## c-BN, interstitial zinc (Zn_i), charge state +2, free-carrier scattering neglected, defect concentration 1 × 10²⁰ cm⁻³
r2SCAN + T-matrix and Boltzmann transport results
remark: this method missed its lab check on dopants that give free carriers; the defect's scattering is probably a little low
κ_L (300 K, massless defect, IFC perturbation only): 380 W m⁻¹ K⁻¹

## wurtzite AlN (P63mc), interstitial P, charge -1, no free-carrier scattering, 1e20 defects/cm³
r2SCAN + T-matrix and Boltzmann transport results
remark: this method missed its lab check on dopants that give free carriers; the defect's scattering is probably a little low
κ_L (⊥ c, 300 K): 84.8 W m⁻¹ K⁻¹
lattice thermal conductivity along the c axis at 300 K: 93.5 W m⁻¹ K⁻¹

## Si, substitutional gallium dopant (GaSi), charge state -1, free-carrier scattering neglected, defect concentration 1 × 10²⁰ cm⁻³
PBEsol (partly with r2SCAN force constants) + T-matrix and Boltzmann transport results
remark: the same calculation in r2SCAN missed its lab check on dopants that give free carriers
lattice thermal conductivity at 300 K with a boundary scattering length of 20 nm: 12.3 W m⁻¹ K⁻¹
lattice thermal conductivity at 300 K with a boundary scattering length of 100 nm: 23.8 W m⁻¹ K⁻¹
lattice thermal conductivity at 300 K with a boundary scattering length of 1000 nm: 40.5 W m⁻¹ K⁻¹

## beta-Si3N4, beryllium replacing silicon (BeSi), charge state -2, free-carrier scattering neglected, defect concentration 1 × 10²⁰ cm⁻³, directionally averaged
PBEsol (partly with r2SCAN force constants) + T-matrix and Boltzmann transport results
remark: the same calculation in r2SCAN missed its lab check on dopants that give free carriers; the change in the bonds probably reaches beyond the atoms calculated; this method makes the pure crystal's conductivity far too high
lattice thermal conductivity at 300 K with defect scattering from the mass difference only: 145 W m⁻¹ K⁻¹

## 4H-SiC, yttrium replacing carbon (YC), Y_C(k) center in the 4H lattice, off-site geometry, q = +2, 1 unpaired electron, ignoring phonon scattering by electrons and holes, average over x, y and z
HSE06 (partly with r2SCAN force constants) + T-matrix and Boltzmann transport results
remark: the same calculation in r2SCAN missed its lab check on dopants that give free carriers; the defect's scattering is probably a little low; leaves out scattering by the defect's spin or reorientation; from a small supercell, whose images affect the defect strongly
κ_lat(300 K) at a defect concentration of 1×10¹⁷ cm⁻³: 466 W m⁻¹ K⁻¹
lattice thermal conductivity (LTC) with 1 × 10^18 defects/cm^3 at T = 300 K: 429 W m⁻¹ K⁻¹
phonon contribution to the thermal conductivity at 300 K with 1 × 10¹⁹ defects per cm³: 283 W m⁻¹ K⁻¹
lattice thermal conductivity (LTC) with 1 × 10^20 defects/cm^3 at T = 300 K: 114 W m⁻¹ K⁻¹

## β-Ga2O3, antimony replacing gallium (SbGa), octahedrally coordinated Ga site, q = +2, without phonon-carrier scattering, orientation-averaged
r2SCAN + T-matrix and Boltzmann transport results
remark: this method missed its lab check on dopants that give free carriers; the defect's scattering is probably a little low
κ_lat(300 K) at a defect concentration of 1×10¹⁷ cm⁻³: 18.7 W m⁻¹ K⁻¹
lattice thermal conductivity (LTC) with 1 × 10^18 defects/cm^3 at T = 300 K: 18.7 W m⁻¹ K⁻¹
phonon contribution to the thermal conductivity at 300 K with 1 × 10¹⁹ defects per cm³: 18.5 W m⁻¹ K⁻¹
lattice thermal conductivity (LTC) with 1 × 10^20 defects/cm^3 at T = 300 K: 17.0 W m⁻¹ K⁻¹
phononic thermal conductivity at 300 K with 1 × 10²¹ defects per cubic centimetre: 11.2 W m⁻¹ K⁻¹

## MgO (Fm-3m), P on Mg's site, charge +1, no free-carrier scattering, 1e20 defects/cm³
HSE06 (partly with r2SCAN force constants) + T-matrix and Boltzmann transport results
remark: the same calculation in r2SCAN missed its lab check on dopants that give free carriers
lattice thermal conductivity at 300 K with defect scattering from the mass difference only: 54.0 W m⁻¹ K⁻¹

## corundum (Al2O3), interstitial nickel (Ni_i), charge state +2, 2 unpaired electrons, free-carrier scattering neglected, defect concentration 1 × 10²⁰ cm⁻³, directionally averaged
r2SCAN + T-matrix and Boltzmann transport results
remark: this method missed its lab check on dopants that give free carriers; the defect's scattering is probably a little low; leaves out scattering by the defect's spin or reorientation
lattice thermal conductivity at 300 K with a boundary scattering length of 20 nm: 10.6 W m⁻¹ K⁻¹
lattice thermal conductivity at 300 K with a boundary scattering length of 100 nm: 16.9 W m⁻¹ K⁻¹
lattice thermal conductivity at 300 K with a boundary scattering length of 1000 nm: 25.2 W m⁻¹ K⁻¹

## diamond (carbon), substitutional Mn atom, net charge: +1, unpaired electrons: 2, free-carrier scattering omitted
HSE06 (partly with r2SCAN force constants) + T-matrix and Boltzmann transport results
remark: the same calculation in r2SCAN missed its lab check on dopants that give free carriers; leaves out scattering by the defect's spin or reorientation; from a small supercell, whose images affect the defect strongly
κ_lat(300 K) at a defect concentration of 1×10¹⁷ cm⁻³: 2590 W m⁻¹ K⁻¹
lattice thermal conductivity (LTC) with 1 × 10^18 defects/cm^3 at T = 300 K: 2430 W m⁻¹ K⁻¹
phonon contribution to the thermal conductivity at 300 K with 1 × 10¹⁹ defects per cm³: 1710 W m⁻¹ K⁻¹
lattice thermal conductivity (LTC) with 1 × 10^20 defects/cm^3 at T = 300 K: 631 W m⁻¹ K⁻¹

## GaP (gallium phosphide), carbon replacing gallium (CGa), q = -1, C relaxed off-site, no electron–phonon scattering, defect density 1e20 cm⁻³
r2SCAN + T-matrix and Boltzmann transport results
remark: this method missed its lab check on dopants that give free carriers
lattice thermal conductivity at 300 K with defect scattering from the mass difference only: 71.1 W m⁻¹ K⁻¹

## cubic BAs, fluorine replacing arsenic (FAs), 1 x 10^20 uncharged defects per cm³, fluorine relaxed away from the ideal site
PBEsol (partly with r2SCAN force constants) + T-matrix and Boltzmann transport results
remark: the same calculation in r2SCAN missed its lab check; from a small supercell, whose images affect the defect strongly
lattice thermal conductivity at 300 K with defect scattering from the mass difference only: 233 W m⁻¹ K⁻¹
lattice thermal conductivity κ_L at 300 K including only the force-constant perturbation of the defect: 91.3 W m⁻¹ K⁻¹

## GaN (gallium nitride), niobium replacing gallium (NbGa), charge state +2, free-carrier scattering neglected, defect concentration 1 × 10²⁰ cm⁻³, directionally averaged
r2SCAN + T-matrix and Boltzmann transport results
remark: this method missed its lab check on dopants that give free carriers; the defect's scattering is probably a little low
lattice thermal conductivity κ_L at 300 K including only the force-constant perturbation of the defect: 161 W m⁻¹ K⁻¹

## cubic BP, tungsten replacing boron (WB), charge state -1, free-carrier scattering neglected, defect concentration 1 × 10²⁰ cm⁻³
r2SCAN + T-matrix and Boltzmann transport results
remark: this method missed its lab check on dopants that give free carriers
lattice thermal conductivity at 300 K with a boundary scattering length of 20 nm: 25.0 W m⁻¹ K⁻¹
lattice thermal conductivity at 300 K with a boundary scattering length of 100 nm: 51.1 W m⁻¹ K⁻¹
lattice thermal conductivity at 300 K with a boundary scattering length of 1000 nm: 75.1 W m⁻¹ K⁻¹

## zinc-blende Ge0.5Si0.5, bismuth replacing germanium (BiGe), ordered structure, +1 charge state, electron-phonon scattering neglected
r2SCAN + T-matrix and Boltzmann transport results
remark: this method missed its lab check on dopants that give free carriers; the real, disordered material conducts heat much less well
κ_lat(300 K) at a defect concentration of 1×10¹⁷ cm⁻³: 126 W m⁻¹ K⁻¹
lattice thermal conductivity (LTC) with 1 × 10^18 defects/cm^3 at T = 300 K: 115 W m⁻¹ K⁻¹
phonon contribution to the thermal conductivity at 300 K with 1 × 10¹⁹ defects per cm³: 85.0 W m⁻¹ K⁻¹
lattice thermal conductivity (LTC) with 1 × 10^20 defects/cm^3 at T = 300 K: 42.2 W m⁻¹ K⁻¹
phononic thermal conductivity at 300 K with 1 × 10²¹ defects per cubic centimetre: 14.4 W m⁻¹ K⁻¹

## wurtzite ZnO (P63mc), Mg on Zn's site, neutral, averaged over directions
HSE06 (partly with r2SCAN force constants) + T-matrix and Boltzmann transport results
remark: the same calculation in r2SCAN missed its lab check
κ_lat(300 K) at a defect concentration of 1×10¹⁷ cm⁻³: 54.1 W m⁻¹ K⁻¹
lattice thermal conductivity (LTC) with 1 × 10^18 defects/cm^3 at T = 300 K: 54.1 W m⁻¹ K⁻¹
phonon contribution to the thermal conductivity at 300 K with 1 × 10¹⁹ defects per cm³: 53.5 W m⁻¹ K⁻¹
lattice thermal conductivity (LTC) with 1 × 10^20 defects/cm^3 at T = 300 K: 49.1 W m⁻¹ K⁻¹
phononic thermal conductivity at 300 K with 1 × 10²¹ defects per cubic centimetre: 31.7 W m⁻¹ K⁻¹

## bixbyite In2O3 (Ia-3, cubic), titanium replacing indium (TiIn), In site with C2 symmetry, charge state +1, free-carrier scattering neglected
r2SCAN + T-matrix and Boltzmann transport results
remark: this method missed its lab check on dopants that give free carriers; the defect's scattering is probably a little low
κ_lat(300 K) at a defect concentration of 1×10¹⁷ cm⁻³: 13.4 W m⁻¹ K⁻¹
lattice thermal conductivity (LTC) with 1 × 10^18 defects/cm^3 at T = 300 K: 13.4 W m⁻¹ K⁻¹
phonon contribution to the thermal conductivity at 300 K with 1 × 10¹⁹ defects per cm³: 13.3 W m⁻¹ K⁻¹
lattice thermal conductivity (LTC) with 1 × 10^20 defects/cm^3 at T = 300 K: 12.6 W m⁻¹ K⁻¹
phononic thermal conductivity at 300 K with 1 × 10²¹ defects per cubic centimetre: 9.49 W m⁻¹ K⁻¹

## zinc-blende InAs (F-43m), Ge on As's site, charge -1, no free-carrier scattering, 1e20 defects/cm³
PBEsol (partly with r2SCAN force constants) + T-matrix and Boltzmann transport results
remark: the same calculation in r2SCAN missed its lab check on dopants that give free carriers; the change in the bonds probably reaches beyond the atoms calculated; the host's gap nearly or wholly closes in this functional
lattice thermal conductivity at 300 K with defect scattering from the mass difference only: 20.8 W m⁻¹ K⁻¹

## ZnInGaO4 (R3m), Cr on Zn's site, ordered model, charge +2, 2 unpaired electrons, no free-carrier scattering, 1e20 defects/cm³, averaged over directions
r2SCAN + T-matrix and Boltzmann transport results
remark: this method missed its lab check on dopants that give free carriers; the defect's scattering is probably a little low; leaves out scattering by the defect's spin or reorientation; the real, disordered material conducts heat much less well
lattice thermal conductivity at 300 K with a boundary scattering length of 20 nm: 4.98 W m⁻¹ K⁻¹
lattice thermal conductivity at 300 K with a boundary scattering length of 100 nm: 8.53 W m⁻¹ K⁻¹
lattice thermal conductivity at 300 K with a boundary scattering length of 1000 nm: 14.5 W m⁻¹ K⁻¹

## Ge, substitutional carbon dopant (CGe), defect conc. 1E20/cm³, charge 0
PBEsol (partly with r2SCAN force constants) + T-matrix and Boltzmann transport results
remark: the same calculation in r2SCAN missed its lab check; the host's gap nearly or wholly closes in this functional; sensitive to a small gap between the defect's levels
lattice thermal conductivity at 300 K with a boundary scattering length of 20 nm: 6.09 W m⁻¹ K⁻¹
lattice thermal conductivity at 300 K with a boundary scattering length of 100 nm: 12.1 W m⁻¹ K⁻¹
lattice thermal conductivity at 300 K with a boundary scattering length of 1000 nm: 22.5 W m⁻¹ K⁻¹

## InP (indium phosphide), aluminum replacing indium (AlIn), charge state q = 0
r2SCAN + T-matrix and Boltzmann transport results
remark: this method missed its lab check
κ_lat(300 K) at a defect concentration of 1×10¹⁷ cm⁻³: 64.1 W m⁻¹ K⁻¹
lattice thermal conductivity (LTC) with 1 × 10^18 defects/cm^3 at T = 300 K: 63.2 W m⁻¹ K⁻¹
phonon contribution to the thermal conductivity at 300 K with 1 × 10¹⁹ defects per cm³: 56.4 W m⁻¹ K⁻¹
lattice thermal conductivity (LTC) with 1 × 10^20 defects/cm^3 at T = 300 K: 33.4 W m⁻¹ K⁻¹
phononic thermal conductivity at 300 K with 1 × 10²¹ defects per cubic centimetre: 13.5 W m⁻¹ K⁻¹